Simulation summary

Task: estimate the optB88-vdW result for MgAuSb [#119] (under -2% of biaxial strain in the (001) plane).
Answer: average DOS within approximately ±0.4 eV of the Fermi level 0.171 states/eV per atom

Q: What does r²SCAN give for V2Au3 [P4/nmm] (remark: not the ground state)?
A: The average DOS within approximately ±0.4 eV of the Fermi level is 0.699 states/eV per atom, the spin polarization near the Fermi level is 37.70 % and the largest on-site spin moment is 2.087 μB.

Task: estimate the r²SCAN result for a neutral Al-on-Mo antisite defect (Al_Mo) (8-fold site) in TaWMo4Al2 [#166] (32-atom cell).
Answer: average DOS within approximately ±0.4 eV of the Fermi level 0.837 states/eV per atom

Task: estimate the HSE06 result for a neutral vacant Sc site (Va_Sc) in Sc2PdCu [#225] (32-atom cell).
Answer: average DOS within approximately ±0.4 eV of the Fermi level 0.550 states/eV per atom

Task: estimate the r²SCAN result for a Ni-for-Ru substitution (Ni_Ru) (site 4 of 6) in MoRu5 [#187] (3.33% Ni).
Answer: average DOS within approximately ±0.4 eV of the Fermi level 0.888 states/eV per atom

Task: estimate the PBEsol result for a neutral vacant Zn site (Va_Zn) (next to 8 Au and 4 Zn) in NbAu2Zn3 [#123] (24-atom cell).
Answer: average DOS within approximately ±0.4 eV of the Fermi level 0.429 states/eV per atom

Q: What does LDA give for BaMo6Te8 [#148] (remark: doubtful: the average over energy may be far from the value at the Fermi level itself, and can even change the other way)?
A: The average DOS within approximately ±0.4 eV of the Fermi level is 0.340 states/eV per atom.

Q: What does vdW-DF give for Lu substituting for V in rutile VO2 [P42/mnm] (1 in 8)?
A: The average DOS within approximately ±0.4 eV of the Fermi level is 0.434 states/eV per atom, the spin polarization near the Fermi level is 86.82 %, the net magnetic moment of the simulation cell (spin only) is 6 μB and the largest on-site spin moment is 1.020 μB.

Q: What does r²SCAN give for Ta4Se3S5 [#8]?
A: The average DOS within approximately ±0.4 eV of the Fermi level is 0.438 states/eV per atom.

Q: What does r2SCAN+SOC give for Ca2Zn4AlGe3 [#115]?
A: The average DOS within approximately ±0.4 eV of the Fermi level is 0.176 states/eV per atom.

Q: What does r²SCAN give for W2Si [#162]?
A: The average DOS within approximately ±0.4 eV of the Fermi level is 0.406 states/eV per atom.

Q: What does MS-PBEl give for Zr4AlN2 [#63]?
A: The average DOS within approximately ±0.4 eV of the Fermi level is 0.399 states/eV per atom.

Q: What does HSE06 give for a Na-for-Sn substitution (Na_Sn) in Ti3Sn [#221] (1 in 8)?
A: The average DOS within approximately ±0.4 eV of the Fermi level is 0.862 states/eV per atom.

Task: estimate the rev-vdW-DF2 result for HfZrV4 [#216].
Answer: average DOS within approximately ±0.4 eV of the Fermi level 1.853 states/eV per atom

Task: estimate the PBEsol result for a P-for-C substitution (P_C) in TaMoCN [#164] (1 in 8).
Answer: average DOS within approximately ±0.4 eV of the Fermi level 0.312 states/eV per atom

Q: What does BEEF-vdW give for a Na-for-Ca substitution (Na_Ca) (next to 3 Ag, 6 P and 3 Zn) in Ca3Ag2Zn2P4 [#164] (1 in 9)?
A: The average DOS within approximately ±0.4 eV of the Fermi level is 0.089 states/eV per atom.

Task: estimate the SOGGA11 result for SrNiSn2 [#11].
Answer: average DOS within approximately ±0.4 eV of the Fermi level 0.494 states/eV per atom

Q: What does HSEsol give for CSi7 [#12]?
A: The average DOS within approximately ±0.4 eV of the Fermi level is 0.319 states/eV per atom.

Task: estimate the LDA result for a Se-for-As substitution (Se_As) in Al3N2As [#119] (under -0.75% of biaxial strain in the (001) plane (on the ordered crystal's own axes), 11.1% Se).
Answer: average DOS within approximately ±0.4 eV of the Fermi level 0.137 states/eV per atom

Q: What does N12 give for a Sc-for-Ta substitution (Sc_Ta) in TaW3 [#123] (1 in 8)?
A: The average DOS within approximately ±0.4 eV of the Fermi level is 0.495 states/eV per atom.

Q: What does r2SCAN+rVV10 give for Li substituting for Ni in NiB [Cmcm] (1 in 12)?
A: The average DOS within approximately ±0.4 eV of the Fermi level is 0.299 states/eV per atom.

Task: estimate the LDA result for a neutral N interstitial in Ti5Si3O [P63/mcm] (36-atom cell).
Answer: average DOS within approximately ±0.4 eV of the Fermi level 0.530 states/eV per atom

Q: What does HSE03 give for a Bi-for-Ge substitution (Bi_Ge) (next to 4 Mo and 2 Ni) in Ni2MoGe3 [#26] (1 in 12)?
A: The average DOS within approximately ±0.4 eV of the Fermi level is 0.258 states/eV per atom.

Task: estimate the vdW-DF-cx result for a Br-for-S substitution (Br_S) (site 2 of 4) in Nb2MoVS8 [#187] (1 in 24).
Answer: average DOS within approximately ±0.4 eV of the Fermi level 0.563 states/eV per atom, spin polarization near the Fermi level -4.72 %, net magnetic moment of the simulation cell (spin only) 2.158 μB and largest on-site spin moment 0.745 μB